Relaxed structures from a DFT study of these cases:
- an O vacancy with added NH near the interface of amorphous La2O3 on amorphous SiO2
- an O vacancy near the interface of amorphous La2O3 on amorphous SiO2

They can include metastable forms and reference structures, such as a clean host or a free molecule. Learned potentials proposed many of the starting structures, and made any amorphous part.

A periodic cell (HLa36NO123Si35, charge +5, net moment 1 μB), relaxed in HSE06:
196
Lattice="11 0 0 0 11 0 0 0 26.0342" pbc="T T T"
O 5.927 8.244 0.23
La 1.327 0.803 0.318
O 4.81 5.894 0.355
O 0.967 8.055 0.401
O 7.422 0.059 0.647
O 2.903 3.272 0.577
La 10.491 6.157 0.6
La 8.754 2.972 0.656
O 9.996 0.42 0.86
O 0.248 3.429 0.868
O 3.006 10.494 1.075
O 6.143 3.309 1.414
La 2.816 6.948 1.447
O 8.853 5.061 2.043
La 7.232 9.14 2.357
O 5.377 10.612 2.392
O 0.849 6.014 2.555
La 6.511 5.308 2.719
O 8.754 2.198 2.819
O 1.46 1.178 2.924
La 2.801 3.573 2.95
La 6.442 1.633 3.087
La 10.125 0.21 3.348
O 4.143 5.516 3.268
O 2.732 8.292 3.32
O 9.403 8.828 3.331
La 3.175 10.637 3.371
O 6.459 7.541 3.826
La 10.159 4.081 3.884
O 4.15 2.146 4.127
La 0.356 7.711 4.138
O 7.719 10.839 4.353
O 6.781 3.805 4.472
O 1.468 3.793 4.794
La 4.243 7.331 4.927
O 0.68 10.095 4.95
O 10.327 1.9 5.096
O 10.281 5.718 5.532
La 1.504 1.606 5.64
La 7.8 8.714 5.801
La 5.066 3.587 5.911
O 1.823 7.498 6.022
O 3.311 10.732 6.109
La 8.298 1.411 6.168
O 4.021 5.638 6.421
La 1.601 5.267 6.736
O 5.688 8.298 6.707
O 6.138 1.832 6.921
La 1.585 9.533 6.986
O 7.731 10.489 7.385
La 5.214 10.613 7.509
O 1.943 2.881 7.564
O 8.887 3.164 7.637
O 9.111 8 7.583
La 9.095 5.63 7.723
O 0.113 0.226 8.025
O 5.415 4.323 8.447
O 0.042 5.125 8.596
La 4.774 6.622 8.649
O 3.457 9.028 8.714
La 10.823 2.499 8.909
O 2.807 5.542 9.041
La 9.404 9.896 9.045
La 7.066 2.847 9.158
O 4.948 1.261 9.317
La 3.442 3.271 9.308
O 4.637 9.156 9.556
O 8.216 4.841 9.889
O 9.058 1.372 9.998
H 4.769 0.9 10.191
O 0.193 8.651 10.542
O 1.383 3.286 10.639
La 1.093 5.847 10.591
O 5.921 6.768 11.04
La 2.369 9.361 10.969
O 8.341 9.761 11.236
O 2.861 7.249 11.429
O 6.479 2.384 11.607
O 3.481 0.528 11.663
O 4.059 3.711 11.655
La 6.246 8.834 11.656
La 7.935 5.399 11.997
La 8.564 1.218 12.153
N 4.439 10.828 12.285
Si 5.381 3.187 12.469
O 10.52 6.265 12.649
La 2.025 2.669 12.732
La 10.086 8.751 12.662
La 4.183 6.111 12.885
O 0.127 1.475 13.025
O 8.858 3.436 13.084
O 5.99 4.536 13.097
O 1.752 5.003 13.127
O 1.412 9.706 13.118
O 7.993 7.642 13.212
O 4.642 2.215 13.613
O 5.564 7.84 13.812
O 9.475 10.727 13.838
Si 4.614 0.61 13.877
Si 0.429 5.639 13.852
Si 10.555 0.793 14.402
O 3.178 0.28 14.532
Si 7.021 7.748 14.535
O 5.985 0.14 14.563
Si 9.344 3.508 14.627
Si 1.927 10.199 14.566
O 10.638 4.508 14.697
O 0.887 6.843 14.876
O 9.796 2.033 15.154
O 0.728 0.058 15.263
O 3.435 6.342 15.391
O 2.451 8.893 15.36
O 7.368 9.1 15.353
O 8.113 4.046 15.529
O 7.296 6.522 15.541
Si 2.15 7.36 15.757
Si 6.649 10.426 15.906
O 5.532 4.745 16.108
Si 7.133 5.091 16.28
O 7.714 0.378 16.637
Si 4.138 5.387 16.592
O 3.016 4.276 16.912
O 5.413 10.093 16.873
O 2.017 7.315 17.359
O 0.919 2.851 17.687
O 4.394 6.372 17.837
O 7.545 5.098 17.851
Si 8.231 1.102 17.996
O 9.834 1.309 18.005
O 7.495 2.532 18.166
Si 2.323 3.486 18.152
Si 3.261 7.391 18.425
Si 5.152 9.803 18.445
O 3.38 2.343 18.566
O 3.863 8.859 18.555
Si 10.69 2.503 18.691
Si 8.081 3.901 18.817
O 9.698 3.781 18.854
O 6.492 9.095 19.06
O 4.819 0.196 19.191
O 7.878 0.25 19.307
O 1.933 4.468 19.387
Si 3.739 1.265 19.711
O 2.792 6.882 19.855
Si 7.577 9.85 20.009
O 0.297 2.091 20.143
O 2.401 0.493 20.184
O 7.559 4.058 20.346
O 8.991 9.127 20.35
Si 2.466 5.462 20.537
O 4.377 2.114 20.95
Si 1.065 0.942 20.989
O 3.811 4.768 21.101
O 0.029 10.729 21.148
O 0.327 8.145 21.295
Si 10.249 9.347 21.371
O 6.748 10.127 21.373
Si 4.388 3.464 21.817
O 1.475 5.85 21.772
Si 7.429 3.818 21.922
Si 1.344 7.391 22.297
O 2.88 7.991 22.333
O 1.615 1.489 22.423
O 8.02 2.38 22.449
O 5.86 3.806 22.373
O 8.088 5.055 22.733
O 9.62 9.371 22.864
Si 6.325 10.002 22.881
O 3.543 3.215 23.202
O 4.786 9.599 23.228
Si 3.876 8.278 23.541
O 6.483 0.443 23.622
Si 2.459 2.061 23.664
O 7.193 8.88 23.651
Si 7.601 1.629 23.825
O 0.855 7.628 23.833
O 4.866 7.085 23.998
Si 8.76 8.674 23.999
Si 8.313 5.634 24.211
O 9.038 7.098 24.201
O 8.869 0.929 24.6
O 1.349 2.852 24.605
O 3.289 1.113 24.672
O 0.88 10.189 24.827
O 6.997 2.676 24.874
O 3.045 8.628 24.916
O 6.89 5.876 25.015
Si 1.342 8.698 24.998
O 9.243 4.739 25.142
La 5.027 3.715 25.438
Si 5.66 6.896 25.422
O 9.03 9.346 25.458
O 1.597 5.405 25.784
Si 1.501 3.824 25.935
La 4.836 10.514 25.944
Si 8.834 10.907 25.902

A periodic cell (HLa36NO123Si35, charge +4), relaxed in HSE06:
196
Lattice="11 0 0 0 11 0 0 0 26.0342" pbc="T T T"
O 5.903 8.222 0.246
La 1.346 0.796 0.344
O 4.792 5.868 0.33
O 0.974 8.052 0.393
O 7.421 0.001 0.618
O 2.872 3.251 0.617
La 10.489 6.159 0.629
La 8.746 2.967 0.659
O 9.996 0.423 0.843
O 0.223 3.418 0.87
O 3.036 10.485 1.087
O 6.123 3.278 1.435
La 2.821 6.948 1.467
O 8.839 5.05 2.046
La 7.242 9.139 2.398
O 5.398 10.642 2.429
O 0.858 6.019 2.556
La 6.488 5.324 2.698
O 8.729 2.177 2.796
O 1.467 1.144 2.927
La 2.774 3.579 3.002
La 6.464 1.651 3.183
O 4.106 5.541 3.228
O 9.429 8.803 3.238
La 10.117 0.187 3.339
O 2.735 8.299 3.341
La 3.187 10.636 3.397
O 6.45 7.535 3.842
La 10.081 4.066 3.939
O 4.147 2.172 4.176
La 0.341 7.691 4.155
O 6.788 3.876 4.444
O 7.776 10.806 4.404
O 1.411 3.777 4.823
La 4.226 7.316 4.957
O 0.627 10.057 4.966
O 10.292 1.887 5.051
O 10.245 5.748 5.529
La 1.456 1.584 5.685
La 7.787 8.661 5.867
La 5.126 3.577 5.953
O 1.821 7.486 6.046
O 3.256 10.717 6.123
La 8.43 1.274 6.318
O 4.001 5.591 6.401
O 5.678 8.264 6.719
La 1.632 5.239 6.773
O 6.22 1.783 6.88
La 1.533 9.51 7.01
O 7.669 10.388 7.459
La 5.203 10.588 7.526
O 1.963 2.844 7.594
O 8.931 3.176 7.634
O 9.159 7.998 7.616
La 9.124 5.638 7.757
O 10.965 0.326 7.852
O 5.424 4.282 8.435
O 0.07 5.106 8.626
La 4.769 6.601 8.74
O 3.405 9.02 8.709
La 10.838 2.521 8.945
O 2.84 5.467 9.052
La 9.406 9.901 9.119
La 7.097 2.851 9.159
O 5.051 1.221 9.338
La 3.48 3.177 9.352
O 4.614 9.114 9.513
O 8.214 4.874 9.876
O 9.062 1.382 10.011
H 4.863 0.86 10.219
O 0.156 8.891 10.537
O 1.423 3.262 10.641
La 1.167 5.762 10.643
O 5.897 6.793 11.039
La 2.442 9.462 11.036
O 8.307 9.811 11.273
O 2.856 7.241 11.419
O 3.377 0.621 11.575
O 6.547 2.536 11.566
O 4.084 3.775 11.661
La 6.191 8.915 11.708
La 7.905 5.415 11.996
N 4.506 10.807 12.122
La 8.537 1.229 12.174
Si 5.402 3.225 12.469
O 10.566 6.286 12.626
La 2.115 2.553 12.726
La 10.102 8.784 12.66
La 4.177 6.128 12.89
O 0.122 1.493 13.009
O 8.861 3.465 13.095
O 1.755 4.955 13.146
O 5.984 4.563 13.152
O 8.017 7.638 13.231
O 1.382 9.676 13.15
O 4.699 2.168 13.539
Si 4.617 0.525 13.679
Si 0.448 5.645 13.846
O 5.581 7.827 13.839
O 9.481 10.754 13.863
O 3.18 0.311 14.434
Si 10.571 0.824 14.398
O 5.962 0.06 14.469
Si 7.043 7.744 14.547
Si 9.349 3.539 14.634
Si 1.946 10.226 14.556
O 10.601 4.583 14.727
O 0.923 6.865 14.853
O 9.828 2.07 15.158
O 0.758 0.104 15.258
O 3.451 6.368 15.404
O 2.476 8.931 15.379
O 7.376 9.094 15.379
O 8.106 4.03 15.553
O 7.316 6.52 15.559
Si 2.166 7.393 15.749
Si 6.617 10.432 15.851
O 5.532 4.753 16.133
Si 7.135 5.091 16.29
O 7.664 0.418 16.585
Si 4.138 5.403 16.599
O 5.398 10.106 16.85
O 3.009 4.297 16.917
O 2.015 7.335 17.353
O 0.911 2.854 17.682
O 7.545 5.105 17.865
O 4.388 6.382 17.852
Si 8.206 1.108 17.951
O 9.813 1.315 17.974
Si 2.314 3.495 18.146
O 7.479 2.537 18.167
Si 3.253 7.405 18.422
Si 5.147 9.815 18.421
O 3.37 2.351 18.56
O 3.857 8.873 18.556
Si 10.678 2.494 18.675
Si 8.074 3.9 18.819
O 9.691 3.774 18.856
O 6.479 9.096 19.045
O 4.819 0.207 19.177
O 7.87 0.24 19.26
O 1.921 4.469 19.389
Si 3.74 1.273 19.701
O 2.773 6.891 19.849
Si 7.576 9.849 19.981
O 0.286 2.076 20.127
O 2.405 0.499 20.182
O 8.997 9.131 20.316
O 7.558 4.056 20.35
Si 2.46 5.468 20.531
O 4.374 2.123 20.94
Si 1.066 0.942 20.984
O 3.809 4.776 21.091
O 0.037 10.722 21.137
O 0.327 8.14 21.28
Si 10.249 9.343 21.346
O 6.769 10.125 21.36
Si 4.38 3.471 21.812
O 1.473 5.852 21.771
Si 7.422 3.817 21.925
Si 1.345 7.396 22.291
O 2.882 7.99 22.324
O 1.61 1.489 22.422
O 8.015 2.38 22.45
O 5.853 3.807 22.367
O 8.081 5.05 22.738
O 9.61 9.37 22.832
Si 6.327 10.006 22.866
O 3.528 3.222 23.19
O 4.789 9.597 23.197
Si 3.881 8.281 23.531
O 6.47 0.45 23.601
Si 2.455 2.063 23.668
O 7.195 8.896 23.656
Si 7.593 1.626 23.824
O 0.855 7.643 23.823
O 4.875 7.09 23.986
Si 8.766 8.672 23.98
Si 8.314 5.635 24.213
O 9.038 7.096 24.167
O 8.859 0.917 24.587
O 1.348 2.847 24.614
O 3.305 1.133 24.678
O 0.9 10.198 24.83
O 6.986 2.668 24.876
O 3.052 8.63 24.904
O 6.897 5.884 25.023
Si 1.35 8.702 24.996
O 9.246 4.747 25.146
Si 5.649 6.881 25.418
O 9.07 9.335 25.432
La 4.998 3.666 25.483
O 1.588 5.393 25.796
Si 8.842 10.888 25.887
Si 1.484 3.815 25.953
La 4.871 10.506 25.976

A periodic cell (HLa36NO123Si35, charge +4, net moment 2 μB), relaxed in HSE06:
196
Lattice="11 0 0 0 11 0 0 0 26.0342" pbc="T T T"
Si 1.533 3.816 0.007
O 4.774 5.794 0.177
O 0.973 8.071 0.328
O 5.802 8.165 0.279
La 1.384 0.79 0.427
La 8.786 2.972 0.631
O 7.451 10.916 0.605
La 10.581 6.131 0.669
O 10.017 0.466 0.812
O 2.845 3.217 0.807
O 0.199 3.48 0.868
O 3.053 10.388 1.091
La 2.93 7.106 1.349
O 6.185 3.3 1.443
O 8.864 5.03 2.078
O 5.407 10.692 2.389
O 1.064 6.1 2.527
La 7.225 9.125 2.454
La 6.527 5.379 2.611
O 8.674 2.102 2.765
O 1.371 0.946 2.968
O 4.189 5.738 2.967
O 9.469 8.747 2.987
La 6.421 1.675 3.133
La 2.741 3.903 3.209
La 10.065 0.103 3.298
O 2.797 8.345 3.369
La 3.218 10.634 3.413
O 6.451 7.524 3.952
O 4.22 2.311 4.141
La 9.69 3.938 4.095
La 0.3 7.669 4.071
O 6.995 3.96 4.41
O 7.717 10.607 4.474
O 1.044 3.684 4.74
La 4.089 7.172 4.915
O 0.47 9.94 4.966
O 10.115 1.725 5.087
La 1.304 1.542 5.625
O 3.519 5.036 5.612
O 10.102 5.762 5.614
La 5.276 3.575 5.924
O 1.795 7.416 5.979
La 7.576 8.516 5.976
O 3.147 10.722 6.12
La 8.355 1.063 6.405
La 1.374 5.187 6.624
O 6.159 1.687 6.938
O 5.494 8.023 6.867
La 1.438 9.443 6.971
O 1.712 2.823 7.57
O 8.787 3.119 7.614
O 7.502 10.239 7.585
O 9.01 7.907 7.743
La 5.029 10.538 7.653
La 8.946 5.576 7.782
O 10.765 0.232 7.873
O 5.38 4.385 8.293
O 10.909 5.09 8.649
O 3.137 9.056 8.637
La 10.709 2.53 8.936
O 2.713 5.621 8.86
La 4.66 6.904 8.979
La 9.326 9.798 9.111
La 6.957 2.82 9.165
La 3.347 3.388 9.153
O 4.766 1.351 9.297
O 4.962 9.237 9.796
O 8.94 1.36 10.006
O 8.149 4.74 9.956
H 4.589 1.006 10.181
La 1.065 5.96 10.489
O 1.371 3.331 10.595
O 0.262 8.572 10.571
La 2.48 9.379 10.919
O 5.962 6.782 11.112
O 3.045 7.211 11.219
O 8.427 9.771 11.333
O 6.459 2.313 11.625
O 4.092 3.711 11.55
O 3.51 0.54 11.691
La 6.288 8.92 11.718
La 7.951 5.411 12.026
La 8.562 1.222 12.175
N 4.448 10.844 12.342
Si 5.366 3.177 12.425
La 2.037 2.718 12.643
O 10.557 6.273 12.629
La 10.157 8.761 12.709
La 4.24 6.128 12.857
O 0.165 1.489 13.022
O 8.877 3.443 13.107
O 5.988 4.517 13.066
O 1.823 5.062 13.082
O 1.494 9.701 13.124
O 8.065 7.642 13.281
O 4.598 2.26 13.601
Si 0.488 5.655 13.814
Si 4.63 0.661 13.907
O 5.605 7.832 13.855
O 9.515 10.749 13.868
Si 10.604 0.815 14.406
O 6.032 0.236 14.573
O 3.23 0.284 14.602
Si 9.405 3.528 14.632
Si 7.065 7.774 14.571
Si 1.981 10.206 14.575
O 10.722 4.503 14.656
O 0.929 6.859 14.852
O 9.86 2.059 15.174
O 0.772 0.062 15.261
O 3.474 6.334 15.379
O 2.493 8.894 15.376
O 7.381 9.156 15.357
O 8.201 4.111 15.549
O 7.338 6.577 15.615
Si 2.193 7.356 15.746
Si 6.689 10.494 15.908
O 5.598 4.754 16.108
Si 7.193 5.126 16.307
O 7.776 0.42 16.645
Si 4.191 5.386 16.575
O 3.079 4.266 16.902
O 5.445 10.186 16.872
O 2.056 7.295 17.348
O 0.959 2.861 17.706
O 4.444 6.377 17.817
O 7.594 5.13 17.879
Si 8.273 1.135 18.015
O 9.878 1.326 18.07
Si 2.372 3.497 18.149
O 7.549 2.572 18.166
Si 3.311 7.397 18.399
Si 5.182 9.834 18.431
O 3.903 8.872 18.496
O 3.417 2.349 18.578
Si 10.742 2.532 18.73
Si 8.131 3.931 18.84
O 9.749 3.812 18.877
O 6.525 9.117 19.025
O 4.838 0.197 19.224
O 7.865 0.292 19.315
O 1.984 4.505 19.361
Si 3.772 1.282 19.736
O 2.863 6.905 19.84
Si 7.609 9.863 19.983
O 2.433 0.521 20.22
O 0.363 2.152 20.187
O 9.049 9.164 20.255
O 7.601 4.079 20.361
Si 2.506 5.491 20.523
Si 1.105 0.979 21.032
O 4.412 2.138 20.961
O 3.83 4.784 21.109
O 0.047 10.782 21.132
O 0.376 8.2 21.218
Si 10.281 9.384 21.308
O 6.809 10.072 21.37
O 1.491 5.897 21.729
Si 4.413 3.487 21.835
Si 7.456 3.842 21.939
Si 1.375 7.446 22.241
O 2.917 8.024 22.278
O 5.886 3.835 22.365
O 1.657 1.481 22.484
O 8.045 2.405 22.459
O 8.119 5.071 22.744
O 9.611 9.396 22.775
Si 6.359 10.018 22.877
O 3.559 3.232 23.207
O 4.813 9.623 23.189
Si 3.914 8.295 23.492
O 6.478 0.481 23.567
Si 2.507 2.07 23.722
O 7.228 8.941 23.71
Si 7.599 1.647 23.825
O 0.869 7.709 23.759
O 4.931 7.116 23.91
Si 8.816 8.692 23.955
O 9.11 7.121 24.096
Si 8.373 5.676 24.211
O 8.856 0.927 24.586
O 3.405 1.188 24.744
O 1.428 2.845 24.694
O 0.984 10.261 24.808
O 6.987 2.68 24.883
O 3.074 8.614 24.866
Si 1.367 8.743 24.95
O 6.983 5.972 25.033
O 9.288 4.784 25.154
Si 5.654 6.857 25.36
O 9.176 9.351 25.389
La 4.938 3.568 25.55
O 1.681 5.384 25.82
Si 8.874 10.878 25.873
La 4.899 10.475 25.976

A periodic cell (HLa36NO123Si35, charge +3, net moment 1 μB), relaxed in HSE06:
196
Lattice="11 0 0 0 11 0 0 0 26.0342" pbc="T T T"
Si 1.508 3.827 0.005
O 4.737 5.783 0.128
O 0.97 8.079 0.324
O 5.775 8.153 0.269
La 1.379 0.804 0.442
La 8.775 2.98 0.64
O 7.443 10.908 0.602
La 10.557 6.153 0.688
O 10.011 0.471 0.801
O 2.822 3.233 0.804
O 0.177 3.476 0.86
O 3.031 10.386 1.093
O 6.172 3.285 1.447
La 2.919 7.081 1.351
O 8.848 5.029 2.077
O 5.386 10.676 2.381
O 1.044 6.093 2.516
La 7.22 9.107 2.459
La 6.524 5.359 2.65
O 8.665 2.106 2.753
O 1.381 0.974 2.944
O 4.18 5.719 2.946
O 9.463 8.723 2.929
La 6.419 1.642 3.141
La 2.744 3.867 3.236
La 10.059 0.09 3.289
O 2.796 8.326 3.357
La 3.185 10.626 3.44
O 6.447 7.498 3.95
O 4.234 2.283 4.129
La 9.697 3.928 4.101
La 0.297 7.678 4.065
O 6.998 3.939 4.43
O 7.715 10.603 4.418
O 1.034 3.665 4.75
La 4.065 7.152 4.921
O 0.468 9.937 4.876
O 10.101 1.716 5.067
O 3.502 4.997 5.578
O 10.091 5.742 5.618
La 1.279 1.516 5.661
La 5.274 3.546 5.947
O 1.789 7.392 5.951
La 7.543 8.512 5.987
O 3.097 10.727 6.103
La 8.346 1.07 6.399
La 1.363 5.18 6.625
O 5.446 8.053 6.838
O 6.164 1.687 6.966
La 1.418 9.421 6.994
O 7.519 10.236 7.532
O 1.7 2.823 7.581
O 8.794 3.111 7.613
O 8.975 7.891 7.744
O 10.715 0.244 7.847
La 8.926 5.56 7.789
La 4.988 10.469 7.753
O 5.401 4.353 8.273
O 10.901 5.099 8.65
O 2.99 9.141 8.646
La 10.702 2.538 8.946
O 2.707 5.646 8.854
La 4.663 7.039 9.045
La 9.267 9.802 9.104
La 6.944 2.799 9.171
La 3.352 3.43 9.152
O 4.741 1.367 9.324
O 5.441 9.176 9.746
O 8.933 1.353 10.006
O 8.155 4.719 9.962
H 4.583 1.054 10.222
La 1.069 6.015 10.464
O 1.373 3.33 10.596
O 0.256 8.526 10.577
La 2.455 9.416 10.835
O 5.964 6.731 11.187
O 3.095 7.264 11.169
O 8.508 9.798 11.368
O 6.466 2.298 11.646
O 4.11 3.704 11.553
O 3.49 0.55 11.701
La 6.335 8.953 11.727
La 7.942 5.411 12.028
La 8.583 1.217 12.181
N 4.443 10.848 12.324
Si 5.375 3.17 12.441
La 2.044 2.734 12.63
O 10.566 6.269 12.624
La 10.18 8.759 12.721
La 4.277 6.152 12.83
O 0.172 1.495 13.031
O 8.883 3.44 13.125
O 5.996 4.5 13.098
O 1.841 5.08 13.073
O 1.492 9.705 13.123
O 8.096 7.624 13.313
O 4.599 2.252 13.612
Si 0.502 5.657 13.802
Si 4.635 0.65 13.894
O 5.617 7.802 13.911
O 9.525 10.758 13.898
Si 10.62 0.82 14.418
O 6.04 0.221 14.559
O 3.25 0.265 14.609
Si 9.425 3.53 14.641
Si 7.085 7.763 14.59
Si 1.989 10.202 14.568
O 10.746 4.502 14.653
O 0.935 6.857 14.851
O 9.889 2.069 15.196
O 0.794 0.069 15.269
O 3.48 6.328 15.383
O 2.498 8.89 15.377
O 7.401 9.153 15.373
O 8.23 4.113 15.574
O 7.373 6.585 15.654
Si 2.201 7.352 15.74
Si 6.698 10.492 15.897
O 5.617 4.757 16.122
Si 7.213 5.129 16.32
O 7.776 0.429 16.638
Si 4.206 5.389 16.573
O 3.096 4.265 16.91
O 5.454 10.193 16.87
O 2.06 7.293 17.345
O 0.966 2.863 17.707
O 4.452 6.38 17.818
O 7.604 5.132 17.898
Si 8.277 1.136 18.008
O 9.883 1.324 18.073
Si 2.378 3.5 18.149
O 7.556 2.573 18.169
Si 3.315 7.398 18.393
Si 5.184 9.836 18.423
O 3.905 8.875 18.492
O 3.416 2.348 18.584
Si 10.749 2.529 18.73
Si 8.139 3.929 18.847
O 9.757 3.808 18.886
O 6.523 9.117 19.026
O 4.84 0.197 19.222
O 7.867 0.291 19.307
O 1.984 4.508 19.361
Si 3.774 1.28 19.739
O 2.867 6.907 19.835
Si 7.607 9.866 19.98
O 2.437 0.515 20.224
O 0.371 2.148 20.187
O 9.047 9.165 20.249
O 7.606 4.075 20.365
Si 2.509 5.496 20.521
Si 1.11 0.976 21.036
O 4.413 2.137 20.963
O 3.832 4.784 21.104
O 0.051 10.778 21.128
O 0.364 8.195 21.214
Si 10.276 9.385 21.306
O 6.812 10.082 21.367
O 1.492 5.902 21.726
Si 4.41 3.487 21.837
Si 7.455 3.84 21.943
Si 1.369 7.451 22.241
O 2.907 8.036 22.266
O 5.884 3.834 22.36
O 1.657 1.479 22.486
O 8.046 2.404 22.458
O 8.117 5.071 22.743
O 9.6 9.407 22.768
Si 6.347 10.035 22.872
O 3.549 3.237 23.201
O 4.801 9.637 23.162
Si 3.907 8.31 23.479
O 6.458 0.501 23.553
Si 2.5 2.077 23.728
O 7.218 8.965 23.711
Si 7.591 1.651 23.826
O 0.864 7.72 23.755
O 4.931 7.132 23.883
Si 8.804 8.703 23.95
O 9.091 7.131 24.07
Si 8.363 5.684 24.209
O 8.841 0.914 24.576
O 1.415 2.856 24.686
O 3.401 1.205 24.752
O 0.982 10.271 24.803
O 6.986 2.691 24.877
O 3.07 8.622 24.854
O 6.971 5.98 25.021
Si 1.364 8.755 24.951
O 9.282 4.803 25.156
Si 5.632 6.853 25.341
O 9.173 9.35 25.385
La 4.925 3.546 25.576
O 1.643 5.394 25.808
Si 8.866 10.876 25.873
La 4.882 10.461 26.006

A periodic cell (HLa36NO123Si35, charge +2), relaxed in HSE06:
196
Lattice="11 0 0 0 11 0 0 0 26.0342" pbc="T T T"
Si 1.478 3.838 0.025
O 4.683 5.784 0.088
O 0.962 8.097 0.308
O 5.743 8.144 0.269
La 1.381 0.803 0.455
O 7.441 10.887 0.607
La 8.759 2.996 0.654
La 10.527 6.195 0.721
O 10.008 0.474 0.795
O 2.793 3.242 0.823
O 0.149 3.467 0.873
O 3.031 10.369 1.081
La 2.896 7.102 1.366
O 6.148 3.297 1.473
O 8.827 5.045 2.087
O 5.386 10.691 2.385
O 1.004 6.123 2.533
La 7.224 9.111 2.515
O 8.644 2.112 2.745
La 6.515 5.375 2.686
O 1.367 0.956 2.946
O 4.172 5.755 2.933
O 9.476 8.704 2.892
La 6.415 1.648 3.185
La 10.042 0.089 3.285
La 2.77 3.891 3.261
O 2.759 8.328 3.372
La 3.185 10.615 3.456
O 6.431 7.511 3.993
O 4.253 2.32 4.139
La 9.7 3.94 4.113
La 0.267 7.67 4.124
O 7.012 3.973 4.448
O 7.714 10.593 4.421
O 1.043 3.663 4.751
O 0.399 9.956 4.902
O 10.078 1.739 5.038
La 4.04 7.184 4.958
La 1.25 1.523 5.639
O 3.516 5.007 5.555
O 10.135 5.763 5.603
La 5.303 3.566 5.981
O 1.803 7.416 6.025
O 3.116 10.653 5.963
La 7.462 8.524 6.086
La 8.382 1.045 6.449
La 1.406 5.171 6.657
O 6.17 1.696 6.94
O 5.38 8.014 6.898
La 1.377 9.491 7.004
O 1.73 2.795 7.556
O 8.825 3.11 7.604
O 7.489 10.235 7.632
O 10.59 0.292 7.746
La 8.976 5.544 7.811
O 8.934 7.878 7.759
La 4.873 10.503 7.82
O 5.444 4.387 8.296
O 10.951 5.073 8.655
O 2.724 10.013 8.713
O 2.764 5.584 8.825
La 10.737 2.514 8.963
La 4.81 6.763 9.119
La 9.302 9.783 9.125
La 6.989 2.796 9.193
La 3.352 3.338 9.184
O 4.875 1.396 9.377
O 5.11 9.028 9.774
O 8.185 4.753 9.944
O 8.969 1.357 10.029
H 4.554 1.084 10.25
La 1.112 6.051 10.491
O 0.259 8.428 10.546
O 1.438 3.204 10.568
La 2.679 9.49 10.891
O 3.129 7.16 11.14
O 6.014 6.666 11.188
O 8.484 9.784 11.331
O 3.532 0.623 11.607
O 6.588 2.467 11.618
O 4.167 3.756 11.556
La 6.282 8.965 11.702
La 7.953 5.378 12.048
La 8.57 1.195 12.2
N 4.611 10.789 12.207
Si 5.423 3.196 12.45
La 2.156 2.571 12.601
O 10.618 6.224 12.618
La 10.221 8.724 12.668
La 4.271 6.115 12.85
O 0.179 1.493 13.026
O 8.905 3.42 13.149
O 1.866 4.976 13.104
O 1.487 9.689 13.085
O 6.001 4.515 13.177
O 8.139 7.606 13.312
O 4.686 2.192 13.549
Si 4.669 0.55 13.727
Si 0.538 5.599 13.806
O 5.651 7.791 13.88
O 9.55 10.73 13.882
Si 10.642 0.799 14.403
O 6.037 0.15 14.525
O 3.251 0.297 14.495
Si 2.022 10.207 14.51
Si 7.113 7.746 14.572
Si 9.444 3.507 14.663
O 10.73 4.517 14.706
O 0.986 6.835 14.82
O 0.824 0.049 15.246
O 9.912 2.04 15.204
O 2.544 8.893 15.323
O 3.517 6.332 15.393
O 7.41 9.115 15.402
O 8.233 4.064 15.602
O 7.38 6.547 15.628
Si 2.232 7.364 15.708
Si 6.684 10.466 15.87
O 5.622 4.737 16.162
Si 7.223 5.106 16.317
O 7.753 0.427 16.614
Si 4.216 5.388 16.588
O 3.09 4.279 16.926
O 5.457 10.173 16.875
O 2.07 7.324 17.316
O 0.961 2.854 17.703
O 4.449 6.385 17.835
O 7.616 5.133 17.9
Si 8.263 1.132 17.978
O 9.871 1.318 18.058
Si 2.369 3.499 18.149
O 7.55 2.571 18.166
Si 3.305 7.407 18.384
Si 5.181 9.836 18.425
O 3.897 8.881 18.515
O 3.406 2.347 18.587
Si 10.741 2.516 18.72
Si 8.138 3.924 18.844
O 9.755 3.797 18.888
O 6.508 9.111 19.052
O 4.837 0.202 19.223
O 7.858 0.287 19.281
O 1.963 4.494 19.369
Si 3.772 1.283 19.741
O 2.825 6.907 19.815
Si 7.603 9.876 19.977
O 2.439 0.517 20.238
O 0.362 2.134 20.179
O 9.044 9.174 20.24
O 7.609 4.071 20.366
Si 2.49 5.497 20.514
Si 1.108 0.979 21.042
O 4.406 2.148 20.963
O 3.821 4.795 21.095
O 0.055 10.775 21.137
O 0.35 8.192 21.204
Si 10.269 9.387 21.302
O 6.833 10.12 21.373
O 1.48 5.903 21.725
Si 4.397 3.5 21.835
Si 7.446 3.843 21.945
Si 1.36 7.455 22.232
O 2.897 8.039 22.247
O 5.873 3.848 22.351
O 1.645 1.498 22.491
O 8.028 2.406 22.466
O 8.109 5.068 22.751
O 9.585 9.41 22.759
Si 6.335 10.057 22.868
O 4.788 9.648 23.121
O 3.534 3.255 23.196
Si 3.899 8.323 23.458
O 6.429 0.519 23.561
Si 2.486 2.098 23.737
O 0.854 7.735 23.743
O 7.203 8.992 23.717
Si 7.571 1.66 23.838
O 4.929 7.151 23.861
Si 8.789 8.713 23.945
O 9.063 7.14 24.053
Si 8.343 5.692 24.216
O 8.819 0.913 24.578
O 1.402 2.877 24.694
O 3.392 1.231 24.76
O 3.063 8.636 24.83
O 0.981 10.289 24.79
O 6.97 2.701 24.888
Si 1.359 8.771 24.938
O 6.946 5.985 25.02
O 9.267 4.828 25.172
Si 5.601 6.852 25.33
O 9.178 9.353 25.376
La 4.899 3.539 25.611
O 1.603 5.406 25.838
Si 8.861 10.874 25.876
La 4.894 10.454 26.027
